When RbGaH (space group R-3m) is calculated with DFT-HSE06, the calculated VBM–CBM gap is 0.00 eV.

We ran HSE12+SOC on La2PdIrIn4 (space group No. 38) and found that its average DOS within approximately ±0.2 eV of the Fermi level is 0.460 states/eV per atom.